First-principles data

compound & space group & case & theory & remark & result \\
\hline
amorphous InGaZnO4 (cooled at 3 K/ps) & - & O atom (bonded to 2 In, 1 Ga and 1 Zn at 1.97 to 2.26 Å), defect-free, quenched sample 1 & r2SCAN meta-GGA & such values missed their lab check; a learned potential made the glass & quadrupole coupling C_Q of ¹⁷O 1.69 MHz; field-gradient asymmetry η 0.53 \\
(0001) face of bare cobalt & - & ordered monolayer of the alkyne C6H10 (R-C≡CH → RCC* + ½ H2, R = butyl), 1-molecule cell, 4.76 molecules/nm² & optB88-vdW on rev-vdW-DF2 geometries & not checked against measurements; noisy by about 0.05 eV & work function of the uncoated surface 5.23 eV \\
diamond cubic silicon & Fd$\bar{3}$m & Ag at a substitutional site, charge 0, spin 1/2, about Cs symmetry, nucleus: Si with 3 Si at 2.32 to 2.34 Å and 1 Ag at 2.45 Å, 4.0 Å from the atom with the most spin & HSE06 hybrid DFT & not the lowest state that a search found; not HSE06's ground state; may be spin-contaminated; sensitive to the k-mesh & net spin on the atom (in its Voronoi cell) 0.222 electrons; net s spin on the atom (in its PAW sphere) 0.013 electrons; net p spin on the atom (in its PAW sphere) 0.087 electrons; net d spin on the atom (in its PAW sphere) 0.001 electrons \\
a-SiC:H (42 at.% H, Si$_{40}$C$_{44}$H$_{60}$) & - & reaction Si-H + HCl → Si-Cl + H2 of one molecule with one Si-H bond, at one 1.49 Å bond picked for a low transition state and for a low product, with the attacked Si bonded to 1 H and 3 C, and the leaving H to 1 Si, at the transition state & r2SCAN+rVV10 & the glass is a bond-switching model & imaginary wavenumber with the rest of the glass held still 538 cm-1; distance from the attacked Si to the leaving H 1.78 Å; distance from the attacked Si to the molecule's Cl 2.88 Å; distance from the molecule's Cl to the transferred H 1.76 Å; distance from the leaving H to the transferred H 0.86 Å \\
CHCCHCHCHC adsorbed on Cu(111) & - & - & rev-vdW-DF2 & - & shortest bond from adsorbate C to surface Cu 1.94 Å; longest C-C bond length within the adsorbate 1.43 Å \\
hydroxylated hexagonal La2O3(0001), with 10.0 OH per nm² & - & O atom (in ClMoO2; bonded to Mo, and to La of the surface; accepting an H bond from O) of the adsorbed product of the step O-H* + MoO2Cl2 → O-MoO2Cl* + HCl, coverage 0.83 per nm² & PBEsol ΔSCF on r2SCAN+rVV10 geometries & its lab check passed, but had no case like this; one of several forms of this termination; the surface is metastable, as it has a lower form; the substrate's O line converged slowly; the product may have lower forms; a little less sure, as it converged slowly & core-level O 1s binding-energy shift (relative to the substrate's own line) 2.00 eV \\
C & Fd-3m & Te on C's site & r2SCAN with HSE06 band edges & an unsure finite-size correction; such peaks were too low in GaN & emission peak if radiative (hole capture at charge +1) 2.56 eV \\
hydroxylated m-ZrO$_2$($\bar{1}$11), bridging OH coverage 4.5 nm⁻² & - & reaction O-H* + HfI4 → O-HfI3* + HI, surface cell area 1.33 nm² & r2SCAN+rVV10 & this method missed its lab check on barriers; a lower path may exist; other bonds change too & transition-state energy (relative to the separated reactants) -2.08 eV \\
interstitial H in amorphous In-Ga-Zn oxide (In:Ga:Zn = 5:1:6) & - & Fermi level at the conduction band minimum, against ½H2 & HSE06 hybrid DFT & a learned potential made the glass; not checked against measurements & standard deviation over sites of the formation energy (charge +1) 0.18 eV; standard deviation over sites of the formation energy (charge -1, counting only the hydride at -1) 0.29 eV \\
β-Si$_3$N$_4$(0001) surface with 6.0 NH$_2$ groups and 6.0 NH groups per nm² & - & etch step (*N)2(*NH)SiF + HF(g) → (*N)2SiF2···*NH2 (HF adding across the Si-N back bond (to *NH); biaxially strained by -4%), cell area 1.38 nm² & r2SCAN+rVV10 & - & length of the new Si-F bond in the product 1.70 Å; length of the new N-H bond in the product 1.04 Å \\
O-terminated TiN(111) (1 ML of O on the sites of the next N layer, with H on one third of the O atoms) & - & surface O atom (bonded to 3 Ti, and to Al of the adsorbate; 0.1 Å above the adsorbate-free surface's top heavy atom) beside intact adsorbed AlCl3, adsorbate coverage of 1.08 per nm² & RPBE ΔSCF on r2SCAN+rVV10 geometries & its lab check passed, but had no case like this; an idealized termination & core-level O 1s binding energy (from the Fermi level, calibrated to one measured line) 531.15 eV \\
Ge & Fd-3m & coherent twin boundary on (111), under 2% compressive biaxial strain in the plane, repeated every 36 Å & TASK on r2SCAN geometries & not checked against measurements; a shift away from the gap comes only from the repetition & computed band gap narrowing -0.038 eV; valence band edge relative to the perfect crystal's 0.018 eV; conduction band edge relative to the perfect crystal's 0.056 eV \\
monoclinic (P21/c) ZrO2 with In on 12.5% of the cation sites and Ta on 12.5% of the cation sites & - & stress-free, one quasi-random Zr24In4Ta4O64 cell & DFT (PBEsol) & not checked against measurements & mean optical permittivity 5.35 \\
quartz (silica) & P3$_2$21 & defect pair of a substitutional N impurity at the O site and a substitutional Ga impurity at the Si site, charge +1, spin 1/2, about C1 symmetry, nucleus: O with 1 N at 1.33 Å and 1 Si at 1.73 Å, 1.33 Å from the atom with the most spin & HSE06 hybrid DFT & - & principal ¹⁷O hyperfine value (smallest in size) 15.0 MHz; principal ¹⁷O hyperfine value (middle in size) 18.6 MHz; principal ¹⁷O hyperfine value (largest in size) -132 MHz; core-polarization part of the isotropic ¹⁷O hyperfine coupling 39.5 MHz \\
ionizing collision of an electron with a free BH$_3$(PH$_3$) molecule producing BH$_2$(PH$_3$) + H⁺ + 2e & - & - & B2GP-PLYP-D3(BJ)//ωB97X-D3(BJ) & not checked against measurements & thermochemical threshold energy at 0 K 17.41 eV \\
β-gallium oxide & - & defect pair of a Ga vacancy and a substitutional F impurity at the O site, charge +1, spin 3/2, on the Ga site with 4 O at a mean 1.84 Å and the O site with 3 Ga at a mean 1.91 Å, about Cs symmetry, nucleus: O with 3 Ga at 2.01 to 2.06 Å, 3.03 Å from the atom with the most spin & r2SCAN on HSE06 geometries & the ground state is unsure; in a test radical the isotropic part was over 25% off the all-electron value & isotropic ¹⁷O hyperfine coupling a -33.0 MHz; axial ¹⁷O hyperfine coupling b (A∥ = a + 2b) -41.0 MHz \\
gaseous SH(NEtMe) & - & name: (ethylmethylamido)hydridosulfur & r2SCAN-D4//ωB97X-D3(BJ) & not checked against measurements & vertical ionization energy 8.76 eV; adiabatic ionization energy 7.45 eV; adiabatic electron affinity (the anion is in loosely held pieces) 0.45 eV; anion vertical detachment energy (the anion is in loosely held pieces) 2.56 eV \\
aqueous-phase scission of the aluminum–oxygen bond in AlF$_2$(H$_2$O)-OAl(OH)$_2$(H$_2$O) (a molecular model for Al$_2$O$_3$) by HF & - & 3 extra explicit H2O, [etchant] = 1 M, incoming ligand coordinates to the metal first & PBE0-D3(BJ)/SMD//B3LYP-D4 & this method missed its lab check; the change with temperature is unreliable; the metal has fewer neighbors than in many solids, so may react far more easily than its film; the metal may hold too few waters; ωB97M-V's barriers on metals are below measured ones; forms with a further bridge, which can be much lower, were left out & log10 of the Eyring rate per bond in s⁻¹ (80 °C, 1 mol/L of etchant) 7.2 \\
wurtzite gallium nitride & P6$_3$mc & defect pair of a N vacancy and a substitutional Fe impurity at the Ga site, charge +1, spin 5/2, about Cs symmetry, nucleus: Ga with 4 N at 1.94 to 1.96 Å, 3.19 Å from the atom with the most spin, mean of 2 alike & DD-PBE0 on HSE06 geometries & - & quadrupole coupling eQVzz/h of ⁶⁹Ga 6.88 MHz; net spin on the atom (in its Voronoi cell) 0.011 electrons \\
B2 LaMg & Pm-3m & r2SCAN structure & PBEsol + Boltzmann transport with a constant mean free path & the same calculation in r2SCAN missed its lab check & ordinary weak-field Hall coefficient at 295 K (negative if electron-like) -0.859 ×10⁻¹⁰ m³/C \\
HfO2 & Pca21 & interstitial Sn, in the lowest form on its migration path & r2SCAN meta-GGA & depends on the cell's size; not checked against measurements & relaxation volume (charge +4, Fermi level at the valence band top) 30.6 Å³; relaxation volume (charge +4, Fermi level at the conduction band bottom) 37.7 Å³ \\
interstitial O in amorphous In-Ga-Zn oxide (In:Ga:Zn = 1:3:2) & - & charge -2, as an oxide ion, with O bonded to Ga at 1.90 Å, Zn at 2.03 Å, Ga at 2.05 Å, Ga at 2.09 Å & r2SCAN meta-GGA & a learned potential made the glass & highest harmonic wavenumber of the defect's atoms, with the host held 598 cm-1; Bader charge of that O -1.33 e \\
Si dangling bond backed by two C and one N near the nitrided SiO2/4H-SiC(11-20) interface & - & 0.6 Å into the 4H-SiC from interface 2, total charge 0, reaction: Si-H → H in one of that atom's back bonds & r2SCAN + harmonic transition-state theory & one path at one site in one model; only H's modes are counted; no tunnelling; the same calculation in HSE06 missed its lab check & kinetic isotope effect on the forward rate, hydrogen over deuterium (at 125 °C) 1.9; kinetic isotope effect on the forward rate, hydrogen over deuterium (at 400 °C) 1.6; kinetic isotope effect on the reverse rate, hydrogen over deuterium (at 125 °C) 2.2; kinetic isotope effect on the reverse rate, hydrogen over deuterium (at 400 °C) 1.7 \\
reaction Ir(acac)(CO)2(g) + AlH(CH3)2(g) → IrAl(s) + CH3C(O)CHCCH2(g) + 1/3 CH3CCH(g) + 3 CO(g) + 10/3 H2(g) & - & acac: acetylacetonate & CCSD(T) with measured sublimation enthalpies and rev-vdW-DF2's formation energy of the solid & - & reaction enthalpy at 298 K 2.58 eV \\